Computed values

MACE-MPA-0+D3(BJ) (machine-learned potential) gives ordered TlTa₀.₅Nb₀.₅O₃ (space group P4/mmm) a lowest optical phonon at the zone centre (negative if imaginary) of -199.0 cm⁻¹.
r²SCAN predicts that IrNi₃GeSi₃ (space group Pm) has a density of states within about 0.2 eV of the Fermi level of 0.254 states/eV per atom.
PET-MAD-S 1.6 (machine-learned potential) gives Ta2Si2CGe3 (space group Cmm2) a shear modulus (Hill average) of 14.85 GPa, a Young's modulus (Hill average) of 42.28 GPa, a Poisson's ratio (Hill average) of 0.424, a longitudinal speed of sound in a polycrystal of 3.721 km/s, a transverse speed of sound in a polycrystal of 1.352 km/s and an elastic Debye temperature of 179.3 K.
r²SCAN predicts that Sr₃Hf₂NbO₉ (space group P4/mmm) has a volume of 13.7 Å³ per atom.
GFN1-xTB (tight binding) gives AlGaP2 (space group P-4m2) (-1% biaxial strain in the (001) plane) a volume of 21.7 Å³ per atom.
MACE-MPA-0 (machine-learned potential) predicts that TaSbSe₅ (space group I4mm) has a lowest optical phonon at the zone centre (negative if imaginary) of -39.84 cm⁻¹.
GGA-PBEsol predicts that ordered Ba₀.₅Sr₀.₅ZrO₃ (space group Amm2) has a volume of 14.4 Å³ per atom.
PET-OMat-S (machine-learned potential) predicts that PtPdSi₂ (space group Pmn2₁) has a shear modulus (Hill average) of 64.81 GPa, a Young's modulus (Hill average) of 171.0 GPa, a Poisson's ratio (Hill average) of 0.319, a longitudinal speed of sound in a polycrystal of 5.002 km/s, a transverse speed of sound in a polycrystal of 2.577 km/s and an elastic Debye temperature of 346.7 K.
HSE06 predicts that cubic BaTiO3 (space group Pm-3m) (+3% biaxial strain in the (110) plane, other dimensions held) has a calculated band gap of 2.77 eV. Experimentally, unstrained BaTiO3 (Pm-3m) has a band gap of 3.41 eV (thermal gap from high-temperature equilibrium conductivity (above 600 C), conductivity minimum vs PO2).
PBE+D2 predicts that AgCd₂FeO₄ (space group P2/m) has a net moment of 0.54 μB per atom.
GGA-PBE gives SiZrO4 (space group R-3m) (remark: doubtful) a mean electron mass of 1.11 electron masses.
GGA-PBEsol predicts that hcp In (space group P6₃/mmc) (remark: doubtful: the k-mesh, or the interpolation on it, may be too coarse) has a density of states within about 0.2 eV of the Fermi level of 0.475 states/eV per atom and a mean Fermi velocity of 12.80 10⁵ m/s.